Formula, Symmetry, Theory, Result
monoclinic Ge1 Pb1 S3, Cc, DD-r2SCANH with spin-orbit coupling, energy by which the lowest direct gap exceeds the band gap with the DD-r2SCANH functional 0.20 eV
tetragonal Ni1 Pt2 Zn1, P4/mmm, r2SCAN meta-GGA, ΔH_f -0.4 eV per atom
rhombohedral I1 Li2 O6 Y1, R-3, a symmetry test for piezoelectricity, "maximum piezoelectric energy-harvesting FOM (e31,f)²/(ε_0ε_r) 0.0 GPa; hydrostatic piezoelectric coefficient d_h 0.0 pC/N; maximum shear piezoelectric coefficient 0.0 pC/N; maximum thickness-shear electromechanical coupling coefficient k² 0.0 %"
YBiO2Br2, R3m, r2SCAN meta-GGA, average volume per atom 23 Å³ per atom